Computed values

BaSrTi<sub>2</sub>O<sub>6</sub> [No. 160]
functional: PET-OMAD-S (machine-learned potential)
volume: 12.3 A^3/atom

TiTaSi<sub>4</sub> [No. 5], Sc replacing Ti (Sc<sub>Ti</sub>), 1 out of 5
functional: DFT (PBE)
remark: doubtful: it includes the strain energy of another functional's geometry
substitution energy E<sub>sub</sub>: -0.06 eV

SnSi5C3Ge3 [P3m1], Al substituting for Si (site 1 of 5), 20% Al
functional: DFT (PBE)
mean density of states in a window of roughly ±0.4 eV centred on E<sub>F</sub>: 0.162 states/eV per atom

Ge<sub>3</sub>Si<sub>6</sub>C [No. 8], neutral H in an interstitial position (H<sub>i</sub>), 30-site supercell
functional: DFT (PBEsol)
maximum host-atom displacement Δr<sub>max</sub>: 0.599 Å

1T-CoTe<sub>2</sub>, two-dimensional structure, 3-layer-thick film
functional: PBE+D2
mean density of states in a window of roughly ±0.2 eV centred on E<sub>F</sub>: 0.589 states/eV per atom

NiPt [No. 187], (11-20) surface plane, t<sub>film</sub> = 9.4 Å
functional: PET-OMat-S (machine-learned potential)
surface energy: 2.17 J/m²

MgTiNi2Bi2 [R3m]
functional: DFT (PBEsol)
remark: without LO-TO splitting
highest optical phonon frequency at Γ: 257 1/cm

Nb<sub>2</sub>WMoS<sub>8</sub> [No. 25]
functional: r2SCAN meta-GGA
mean density of states in a window of roughly ±0.4 eV centred on E<sub>F</sub>: 0.367 states/eV per atom

ordered NaCl<sub>0.6</sub>Br<sub>0.4</sub> [No. 12], (100) surface plane, t<sub>film</sub> = 4.5 Å
functional: BLYP
ionisation energy: 6.00 eV

MoAl<sub>12</sub> [No. 204], (001) surface plane, t<sub>film</sub> = 11.3 Å
functional: optB88-vdW
remark: doubtful: it includes the strain energy of another functional's geometry
surface energy: 1.18 J/m²

α-Bi<sub>2</sub>Pd [No. 12], (001) surface plane, t<sub>film</sub> = 11.2 Å
functional: DFT (PBEsol)
remark: doubtful
mean density of states in a window of roughly ±0.2 eV centred on E<sub>F</sub>: 0.501 states/eV per atom

BAs [No. 42], two-dimensional structure, layer number N = 1
functional: DFT (PBE)
ionisation energy: 4.94 eV

NiS [No. 225], (001) surface plane, t<sub>film</sub> = 14.0 Å
functional: DFT (PBE)
mean density of states in a window of roughly ±0.2 eV centred on E<sub>F</sub>: 0.799 states/eV per atom

Sc<sub>5</sub>AlN<sub>6</sub> [No. 12], O replacing N (O<sub>N</sub>) (next to 6 Sc), 1 out of 12
functional: PW91
theoretical maximum gap around the Fermi energy: 0.358 eV
theoretical energy separation between the highest filled and lowest empty states: 0.000 eV

zincblende AlP [No. 216], (110) surface plane, t<sub>film</sub> = 9.7 Å
functional: DFT (PBE)
ionisation energy: 5.72 eV

TiN, C replacing N (C<sub>N</sub>), 1 out of 16
functional: DFT (PBE)
cell length a: 4.254 Å
average distance from the dopant site to its 6 nearest neighbors: 2.107 Å
ΔV<sub>atom</sub>/V<sub>atom</sub>: 0.383 %